DFT results

r2SCAN meta-GGA predicts that a P–N defect pair (P_N–Nᵢ) in α-GaN (charge +1) (remark: such values missed their lab check, which had only other elements) has a Ga 2p binding energy shift relative to defect-free bulk in the initial-state approximation (single atom 1.1 Å from the defect centre) of 1.11 eV, a Ga 2p binding energy shift relative to defect-free bulk in the initial-state approximation (single atom 2.9 Å from the defect centre) of 0.18 eV, a Ga 2p binding energy shift relative to defect-free bulk in the initial-state approximation (single atom 3.0 Å from the defect centre) of 0.80 eV, a Ga 2p binding energy shift relative to defect-free bulk in the initial-state approximation (single atom 3.2 Å from the defect centre) of 0.65 eV, an initial-state Ga 2p core-level shift (CLS, binding-energy scale) from the perfect lattice for one atom in the shell 3.3 Å from the defect center, ranked 3rd of the shell's 3 site classes by decreasing value of 0.30 eV and a gallium 2p initial-state chemical shift in binding energy, referenced to the perfect lattice, for the atom with the 2nd highest value among 3 distinct kinds lying 3.3 Å from the centre of the defect of 0.37 eV.

PBE0-D3(BJ)/SMD//B3LYP-D4 predicts that the aqueous cleavage of the Si-N bond of Si(OH)-NH at a corner of the cage Si4(NH)6, whose other corners bear H (a cluster model of silicon nitride) by HF2⁻ (3 further explicit waters, etchant at 1 mol/L, direct path with no adduct) (remark: this method missed its lab check; the change with temperature is unreliable; ωB97M-V's Si-N barriers are far below those from measured etch rates) has a log10 of the per-bond transition state theory rate in s⁻¹ at 80 °C in 1 M etchant of 5.9.

PBE0-D3(BJ)//ωB97X-D3(BJ) gives the gas-phase formation of TiBr₃Cl and HBr from TiBr₄ and HCl by protonolysis (remark: the same calculation in ωB97M-V missed its lab check on transition metals' reaction enthalpies) a reaction enthalpy ΔH_r (298 K) of 1.4 kJ mol⁻¹.

r2SCAN meta-GGA gives the L12 Al3Sc(111) / 7 atomic planes of Ta-terminated rock-salt TaN(111) / L12 Al3Sc(111) junction (listed from the bottom up, matched at 4:13:4 surface cells, strained by up to 2.1%, each crystal's close-packed rows turned from the last one's by 14° then 14°, the two leads twinned) (remark: an idealized interface) a d_interlayer (TaN/top Al₃Sc) of 2.41 Å, a nearest-neighbour N–Al spacing (minimum) between the TaN and the overlying Al₃Sc of 3.53 Å, a nearest-neighbour N–Sc spacing (minimum) between the TaN and the overlying Al₃Sc of 3.78 Å, a nearest-neighbour Ta–Al spacing (minimum) between the TaN and the overlying Al₃Sc of 2.66 Å and a nearest-neighbour Ta–Sc spacing (minimum) between the TaN and the overlying Al₃Sc of 2.86 Å.